Calculated properties

According to ωB97M-V/SMD//B3LYP-D4, TS2 for Sc–O cleavage in ScCl2(H2O)-OSc(OH)2(H2O) (Sc2O3 cluster model) by HF + H3O⁺ in water (3 further explicit waters, etchant at 1 mol/L, its parts already together, a path on which the metal first binds the new group; at this point: Sc-O breaks) has a WBI of the Sc–O bond to the leaving group of 0.10, a partial charge on the central Sc from IAO population analysis of 1.22 e and a net atomic charge of the leaving O from IAO population analysis of -0.83 e.
At the HSE06-D3(BJ)//r2SCAN+rVV10 level, the reaction AsH2C(CH3)3(g) + CH3* → AsHC(CH3)3* + CH4(g) (exchange with a surface group; the molecule's H atom bonds to the surface group's C atom, and the rest of the molecule stays on the surface) at a surface In atom at the trench's edge on otherwise clean InAs(001)-β2(2×4) (a neighbouring As bears H, 2.96 nm² cell) (remark: not checked against measurements) shows an E_ads before reaction (negative = bound) of -1.23 eV, an E_rxn (separated products vs. separated reactants) of -0.91 eV, a pre-desorption reaction energy, from separated reactants to adsorbed products of -1.21 eV and a desorption energy E_des (gaseous product) of 0.30 eV.
At the r2SCAN level, an interstitial metal atom, Mn, in organosilicate low-k dielectric (SiCOH) with [CH3]/[Si] = 2/3 (defect charge +1, energetically preferred site of each cell, arithmetic mean over cells) (remark: the glass is a bond-switching model) shows a Bader charge of Mn of 1.04 e and a total magnetization of 5.5 Bohr magnetons.
At the r2SCAN on PBEsol geometries level, Ag on Ta's site at the 1/2⟨111⟩ screw dislocation in Ta (space group Im-3m) (Burgers vector 1/2⟨111⟩, line along ⟨111⟩, one defect per 8.5 Å of line) (remark: this method missed its lab check; only the best place tried, as it's hardly bound or is repelled) shows a binding energy to the dislocation (positive = attractive) of 0.00 eV.
At the r2SCAN+rVV10 + harmonic transition-state theory on rescaled r2SCAN geometries and vibrations level, Cl_{i} migration in W (tungsten) (space group Pm-3n, #223) (at 1 bar Cl2, assuming a dilute solution and no compound formation) (remark: not checked against measurements) shows a log10 permeability in atoms/(m·s) at 100 °C of -80.6, a log10 permeability in atoms/(m·s) at 400 °C of -36.8 and a log10 permeability in atoms/(m·s) at 800 °C of -16.4.
At the r2SCAN level, an O atom (bonded to 1 In, 1 Ga and 1 Zn; 2.55 Å from the defect) at interstitial H (charge +1; as a hydroxyl; nearest metals Ga at 2.3 Å, Zn at 2.4 Å, Zn at 2.4 Å, Ga at 2.7 Å and Ga at 3.0 Å) in non-crystalline In–Ga–Zn oxide with [In]:[Ga]:[Zn] = 1:4:1 (remark: such values missed their lab check; a learned potential made the glass) shows a C_Q(¹⁷O) of 5.51 MHz and an electric field gradient asymmetry parameter of 0.73.
According to rev-vdW-DF2, NH3* → NH2* + H* on the Si/Ti-terminated C54-TiSi2(131) surface (lattice parameters a < b < c) has a N-H bond length in the transition state (breaking bond) of 1.54 Å, a magnitude of the TS imaginary frequency with the slab atoms held fixed of 1057 cm⁻¹, a Bader charge on the adsorbate in the transition state (net) of -0.49 e and a ZPVE correction to the forward barrier height of -0.22 eV.
According to LAK on r2SCAN geometries, a Zn atom (neighbours O at 1.97, 1.97, 1.99 and 1.99 Å; nearest metal Zn at 2.84 Å; 4.66 Å from the defect) at an O vacancy holding one H (charge 0; as H on metal; the missing O was bonded to 1 In, 1 Ga and 2 Zn; nearest metals Ga at 2.0 Å, Zn at 2.2 Å, In at 2.3 Å, Zn at 2.4 Å and In at 3.5 Å) in InGaZnO4 with an amorphous structure (remark: a learned potential made the glass; it may ionize in a larger cell; this form is never the stable one in HSE06) has an integrated s spin density within the atom's PAW sphere of 0.006 electrons, a p-projected spin density integrated over the atomic PAW sphere of 0.003 electrons and a spin-up minus spin-down d occupation in the atom's PAW sphere of 0.000 electrons.
According to HISS, C on O's site in HfO2 (space group Pca21) (on the O site with 3 Hf neighbours at a mean 2.10 Å, net spin 1 μB at charge +1 and 0 μB at charge 0, in a metastable form at charge +1) has a mass-weighted lattice relaxation ΔQ between the +1 and 0 charge states of 3.04 amu^½ Å and a largest atomic displacement between the +1 and 0 charge states of 0.14 Å.
At the r2SCAN level, F at the Cu Σ11 (332) symmetric tilt GB with [1-10] tilt axis (fcc) (solute on the Cu site 1.6 Å away from the interface plane, boundary area of 1.20 nm² per solute atom) (remark: this method missed its lab check) shows a segregation energy relative to a substitutional site in bulk Cu (negative = favorable segregation) of -0.56 eV.
At the r2SCAN+rVV10 level, initially bare wurtzite ZnO(10-10), after adsorbing 11.9 H per nm² (1.34 nm² cell) (remark: a rebuilt layer, which a real surface needn't reach; from a provisional projection) shows a pre-modification ⟨ICOHP(Zn–O)⟩ over unbroken backbonds of outward-displaced surface Zn coordinated by 2 added H of -2.42 eV and an ICOHP_avg of retained Zn–O back bonds following the modification step (lifted surface Zn coordinated by 2 introduced H) of -2.08 eV.
At the r2SCAN level, a Zn atom (bonded to 3 O and 1 H; to 4 O without the defect; 1.85 Å from the defect) at an O vacancy holding one H (charge +1; as H on metal; the missing O was bonded to 4 Zn; nearest metals Zn at 1.8 Å, Zn at 1.9 Å, Zn at 2.6 Å, Zn at 2.7 Å and Zn at 3.1 Å) in amorphous Ga-Zn oxide (Ga:Zn = 1:5) (remark: such values missed their lab check; a learned potential made the glass) shows a ⁶⁷Zn quadrupolar coupling constant C_Q of -20.9 MHz and an electric field gradient asymmetry parameter of 0.49.
At the r2SCAN level, an O atom (bonded to 2 In and 2 Zn; 3.38 Å from the defect) at interstitial H (charge +1; as a hydroxyl; nearest metals Zn at 2.4 Å, Zn at 2.5 Å, Zn at 2.6 Å, In at 2.7 Å and Zn at 3.0 Å) in amorphous In-Zn oxide (In:Zn = 1:2) (remark: such values missed their lab check; a learned potential made the glass) shows a C_Q(¹⁷O) of 1.94 MHz and an electric field gradient asymmetry parameter of 0.55.
According to HSE06 ΔSCF on r2SCAN+rVV10 geometries, a C atom (in a molecule with no bond to the surface; bonded to H, C and N; one of 2 alike) of intact adsorbed 1,3-dimethylimidazol-2-ylidene on α-cristobalite SiO2 (101) with a trimethylsiloxy grafting density of 2.4 nm⁻² and a surface OH density of 2.4 nm⁻² (adsorbed at a surface density of 0.61 × 10¹⁴ per cm²) (remark: its lab check passed, but had no case like this; one of several forms of this termination) has an E_B(C 1s) (adsorbate-free surface E_vac = 0, calibrated to one experimental line) of 291.04 eV.
At the rev-vdW-DF2 level, adsorbed PF3 on Rh(100) (remark: this method missed its lab check on binding energies) shows a free energy of adsorption with harmonic vibrational contributions at 200 °C and 10 Pa of -0.58 eV, a free energy of adsorption with harmonic vibrational contributions at 300 °C and 10 Pa of -0.34 eV and a free energy of adsorption with harmonic vibrational contributions at 400 °C and 10 Pa of -0.09 eV.
According to ωB97M-V/SMD//B3LYP-D4, hydrolytic cleavage of the silicon–germanium bond of the SiGe model compound Si(GeH3)3-GeH3 facilitated by aqueous NH3 (associative attack at 1 molar etchant, with 3 more water molecules included explicitly) (remark: this method missed its lab check) has a ΔG(separated reactants → product complex) at 25 °C of -11.4 kJ/mol.
At the r2SCAN+rVV10//rev-vdW-DF2 level, SiHI2(ads) → SiHI(ads) + I(ads) on Ti5Si3(0001) with mixed Si/Ti termination (remark: not checked against measurements; run without spin, with rev-vdW-DF2's change with spin added; the program warned about an electronic state) shows a reaction energy for separately adsorbed reactants and products of -1.35 eV.
At the optB86b-vdW level, bilayer WSi2N4 with parallel layers, slid halfway from AbBcBbA BcCaCcB toward AbBcBbA CaAbAaC stacking (P_⊥ = 1 GPa, sites bottom → top, anions uppercase) (remark: not checked against measurements) shows an energy (enthalpy) relative to AbBcBbA BcCaCcB stacking of 15.49 meV per unit cell and a vertical separation between the closest atomic planes of neighboring layers of 2.975 Å.
According to r2SCAN on HSE06 geometries, a complex of a C substitutional on P and a C substitutional on P in zinc blende indium phosphide (charge +1, spin 1/2, about Cs symmetry, nucleus: P with 4 In at 2.54 to 2.61 Å, 4.88 Å from the atom with the most spin, mean of 2 alike) (remark: this charge is never the stable one) has a local spin population from Voronoi analysis of 0.033 electrons.
According to r2SCAN, a Si dangling bond (backed by two C and one N) with added OH near the interface of nitrided SiO2 on 4H-SiC(11-20) (site 0.7 Å into 4H-SiC from slab interface 1) (remark: one site in one model; shallow levels aren't counted; a lower structure may be missing; its depth differs with its charge) has an energetically favored charge state across the whole 4H-SiC bandgap of 0.00 e.
According to binary-encounter-Bethe (BEB) theory on G0W0 levels//ωB97X-D3(BJ), gaseous Ni(C2Me2)(CO)3 (name: (2-butyne)tricarbonylnickel) (remark: not checked against measurements) has a k_ion (Maxwellian electrons, k_BT = 2 eV) of 7.7e-16 m³/s, a k_ion (Maxwellian electrons, k_BT = 3 eV) of 4.7e-15 m³/s, a k_ion (Maxwellian electrons, k_BT = 5 eV) of 2.7e-14 m³/s and a k_ion (Maxwellian electrons, k_BT = 10 eV) of 1.4e-13 m³/s.
At the r2SCAN+rVV10 level, Pca2₁ Hf0.5Zr0.5O2 with 3.12% Ba on cation sites, compensated by vacancies on 1.56% of O sites ((001) film, +1% biaxial strain, one Zr16Hf15BaO63 SQS) shows a mean bond length at Ba sites of 2.605 Å.
At the transition-state theory on RPBE//r2SCAN+rVV10 level, the etch step (*Si)2(*SiBr)SiBr + MeOH(g) → (*Si)2(*SiBr)Si(OCH3) + HBr(g) (MeOH replacing Br) on Si(100)-(2×1), with one Br on each dimer atom (1.18 nm² cell) (remark: r2SCAN+rVV10 missed its lab check on barriers) shows a log10 of the rate of passage through the TS in s⁻¹ per free site from the gas-phase reactant at 1 Torr and 25 °C of -30.9, a log10 of the rate of passage through the TS in s⁻¹ per free site from the gas-phase reactant at 1 Torr and 250 °C of -17.4 and a log10 of the rate of passage through the TS in s⁻¹ per free site from the gas-phase reactant at 1 Torr and 600 °C of -10.1.
According to r2SCAN on HSE06 geometries, a complex of a Ca substitutional on Al and an interstitial Cu atom in corundum (alumina) (charge -1, spin 1/2, about C3 symmetry, nucleus: O with 4 Al at 1.80 to 2.00 Å, 4.42 Å from the atom with the most spin, mean of 3 alike) (remark: this charge is never the stable one) has a local spin population from Voronoi analysis of 0.005 electrons.